Calculated properties

DFT (r2SCAN) run on C on Si's site near the interface of nitrided SiO2 on the polar faces of 4H-SiC, 3.2 Å into the 4H-SiC from interface 1, the Si face, (0001), of 4H-SiC against nitrided SiO2, at a site bonded to 4 C (remark: one site in one model; the same calculation in HSE06 missed its lab check) finished: transition level above valence band of 4H-SiC (+1/0) = 0.33 eV, transition level above valence band of 4H-SiC (0/-1) = 2.13 eV